Calculated properties

| Compound | Symmetry | System | Functional | Remark | Energy of formation [eV] |
|---|---|---|---|---|---|
| Ca4 P1 Sn1 | P4/mmm, #123 | point defect V_Sn⁰, 24-atom cell, from the pure elements | r2SCAN+SOC | doubtful: it includes the strain energy of another functional's geometry | 3.59 |
| Co2 Sr1 Zn3 | P6/mmm, #191 | point defect V_Co⁰, 36-atom cell, from the pure elements | GGA-PBEsol | doubtful | 0.12 |
| Ti2HgBr4 | C2/m | neutral Hg-on-Ti antisite, 28-atom cell, from the pure elements | AM05 | doubtful: it includes the strain energy of another functional's geometry | 2.74 |
| Al5 Nb1 Ni1 Ru5 | I-4m2, #119 | point defect V_Al⁰ (site 3 of 3), 24-atom cell, from the pure elements | r²SCAN | - | 4.35 |
| As1 In1 S3 | - | point defect V_S⁰ (next to 1 As and 2 In) in a sheet, 20-atom cell, from the pure elements | r²SCAN | - | 1.67 |
| Al1 As4 Ga6 P3 | Imm2, #44 | point defect Al_P⁰ (site 3 of 3), 28-atom cell, from the pure elements | LDA | doubtful: it includes the strain energy of another functional's geometry | 2.51 |
| ordered Hf0.5Ti0.5W7 | Cmmm, #65 | point defect V_W⁰ (site 5 of 6), 32-atom cell, from the pure elements | vdW-DF2 | doubtful: it includes the strain energy of another functional's geometry | 3.11 |
| Al2 Cu4 Ti1 Zn1 | P4/mmm, #123 | point defect Al_Zn⁰, 32-atom cell, from the pure elements | GGA-PBEsol | - | -0.27 |
| Au1 Bi1 Cu5 Sn5 | P1, #1 | point defect Au_i⁰, 24-atom cell, from the pure elements | r2SCAN-L | doubtful: it includes the strain energy of another functional's geometry | 0.87 |
| Ca1 Pt1 Ru1 Si2 | I-4m2, #119 | point defect Ru_Pt⁰, 25-atom cell, from the pure elements | GGA-PBEsol | - | 0.72 |
| Cu3 Pd1 | P6_3/mmc, #194 | point defect H_i⁰, 24-atom cell, Pd-rich | MACE-MPA-0 (machine-learned potential) | - | 0.12 |
| TiAl5 | Cmmm | neutral Ti vacancy, 36-atom cell, Al-rich | GGA-PBEsol | - | 0.22 |
| Sr2Au3CuGa4 | C222 | neutral Cu interstitial, 30-atom cell, from the pure elements | r2SCAN+SOC | doubtful: it includes the strain energy of another functional's geometry | 0.98 |
| B6N5P | Pmm2 | neutral B vacancy (site 4 of 4), 48-atom cell, from the pure elements | r²SCAN | - | -0.34 |
| Mg15Sb | P-6m2 | neutral Sb-on-Mg antisite (site 2 of 5), 48-atom cell, Sb-rich | r²SCAN | doubtful | -0.44 |
| P1 Pd6 Sb2 | P31m, #157 | point defect V_Pd⁰ (11-fold site), 27-atom cell, from the pure elements | r2SCAN+rVV10 | - | 0.52 |